Simulation summary

r2SCAN+rVV10 gives Ga2RuOS2 [I4/mmm] a magnetic moment per atom of 0.0 Bohr magnetons per atom.